hydroxylated (001) surface of anatase TiO2 with 4.7 terminal OH groups per nm², surface Ti atom (bonded to 4 O, and to O of the adsorbate; 1.5 Å below the adsorbate-free surface's top heavy atom) beside reacted MeCHO (turned into C2H5O2 (with OH from the slab, on Ti)), adsorbate coverage of 0.78 per nm² | PBEsol ΔSCF on r²SCAN+rVV10 geometries (remark: the real surface's full reconstruction is left out; other products may be lower; less sure for a transition metal in a compound) | Ti 2p3/2 CLS relative to the substrate component -0.35 eV
(111)-oriented TiN with one NH on every N site of the next growth layer, Ti atom (in C7H13N2Ti; bonded to 2 N and 5 C, and to N of the surface) of the adsorbed product of the step N-Ti(C5H5)(NMe2)2* + NH3 → N-Ti(C5H5)(NH2)(NMe2)* + HNMe2 (earlier: TiCp(NMe2)3 binds at N-H and loses NMe2 as HNMe2), adsorbate coverage of 1.08 per nm² | r²SCAN ΔSCF on r²SCAN+rVV10 geometries (remark: not checked against measurements; an idealized termination; the product may have lower forms; less sure for a transition metal in a compound) | core-level Ti 2p3/2 binding-energy shift (relative to Ti bonded to 3 N and 5 C in gaseous TiCp(NMe2)3, after adding the adsorbate-free surface's work function) -2.50 eV | initial-state part of the Ti 2p3/2 shift (relative to Ti bonded to 3 N and 5 C in gaseous TiCp(NMe2)3, after adding the adsorbate-free surface's work function) 0.09 eV | final-state (screening) part of the Ti 2p3/2 shift (relative to Ti bonded to 3 N and 5 C in gaseous TiCp(NMe2)3, after adding the adsorbate-free surface's work function) -2.59 eV
hydroxylated (-111) surface of monoclinic HfO2 with 2.3 terminal and 2.3 bridging OH groups per nm², Ti atom (bonded to 4 O, and to 2 O of the surface) of intact adsorbed Ti(OiPr)4, adsorbate coverage of 0.57 per nm² | r²SCAN ΔSCF on r²SCAN+rVV10 geometries (remark: not checked against measurements; less sure for a transition metal in a compound) | core-level Ti 2p3/2 binding-energy shift (relative to Ti bonded to 4 O in gaseous Ti(OiPr)4) 0.28 eV | initial-state part of the Ti 2p3/2 shift (relative to Ti bonded to 4 O in gaseous Ti(OiPr)4) 1.50 eV | final-state (screening) part of the Ti 2p3/2 shift (relative to Ti bonded to 4 O in gaseous Ti(OiPr)4) -1.22 eV